Computed values

LiAlNCl (space group No. 160)
functional: LDA
mean electron effective mass: 0.79 m_e